Calculated properties

Calculations on Mn3CuZn4 in Im-3m with LDA yield an electronic DOS in a window of about ±0.4 eV centered on the Fermi energy of 0.598 states/eV per atom and a maximum spin magnetic moment on a single atom of 3.130 μ_B.